Computed values

compound & space group & system & functional & remark & result \\
\hline
PtGaSn & F-43m & - & r2SCAN meta-GGA & - & shear modulus 26 GPa; Young's modulus 73 GPa \\
Sc8Zr16AuC20SCl6 & P3m1 & - & r2SCAN meta-GGA & - & volume 15.0 Å³ per atom \\
Ca6Ni16Si7 & R3m & interstitial H & r2SCAN meta-GGA & - & binding energy of one added H atom 0.39 eV; volume that one added H atom takes up 2.6 Å³; change of the cell's net moment with one H atom added 0.00 μB \\
Mg2Zr3N5 & Immm & - & DFT (PBEsol) & - & volume 11.3 Å³ per atom \\
Ni6Ga2O7 & Fm-3m & - & r2SCAN, with the LDA for the positron & - & positron lifetime in the perfect crystal 115 ps \\
Mg24HgZn7O32 & Pm-3m & - & HSE06 hybrid DFT & - & calculated band gap with spin-orbit coupling 3.05 eV \\
Y7Cu3Te12 & P1 & - & r2SCAN+rVV10 & - & bulk modulus 41 GPa \\
Cu2Ga3Al3TeS9 & P1 & - & HSE06 hybrid DFT & - & calculated least direct gap 2.73 eV; calculated band gap with spin-orbit coupling 2.72 eV \\
HfZrI8 & P2 & - & r2SCAN meta-GGA & - & volume 44.2 Å³ per atom \\
Y2CoRu & Fm-3m & - & r2SCAN meta-GGA & - & net moment 0.00 μB per atom \\
LiCa2InSi2 & Pnma & - & HSE06 hybrid DFT & - & calculated band gap 0.27 eV \\
CaFe3O(PO4)3 & P21/m & (102) surface & r2SCAN+U & - & surface energy 0.89 J/m² \\
Bi5Se8 & F-43m & - & r2SCAN+rVV10 & - & volume 33.0 Å³ per atom \\
barium hydride (BaH2) & Fm-3m & - & HSEsol & - & calculated band gap 2.03 eV \\
Mg5Pt6Pb & P4/nmm & - & r2SCAN meta-GGA & - & density 12.12 g/cm³; energy above competing phases 43 meV/atom; cohesive energy 4.55 eV/atom; states at Fermi level 0.28 per eV per atom \\
antiperovskite Mg3AsN & Pm-3m & neutral N-site vacancy, N-rich limit & r2SCAN meta-GGA & - & defect formation energy 4.38 eV \\
Sc3Co7B2 & R-3m & - & r2SCAN meta-GGA & - & density 6.59 g/cm³; energy above competing phases 30 meV/atom; cohesive energy 5.12 eV/atom; states at Fermi level 0.46 per eV per atom \\
Ba20O19(O2) & I4/m & - & r2SCAN meta-GGA & - & energy of formation -2.70 eV per atom \\
Ba7Ti8O24 & Pm-3m & - & r2SCAN+rVV10 & the magnetic order is undecided & net moment 0.05 μB per atom \\
Zn3WN4 & Pmn21 & - & r2SCAN meta-GGA & - & density 7.43 g/cm³; energy above competing phases -188 meV/atom; cohesive energy 4.36 eV/atom \\
TaGaSi & Fdd2 & - & r2SCAN meta-GGA & - & bulk modulus 171 GPa \\
SrCu2SiSe4 & C2 & - & r2SCANh & - & calculated band gap 1.91 eV \\
germanium diselenide (GeSe2) & P-3m1 & - & r2SCAN+rVV10 & - & volume 23.0 Å³ per atom \\
lithium orthoniobate (Li3NbO4) & Pmn2_1 & - & HSE06 hybrid DFT & - & calculated band gap 6.94 eV \\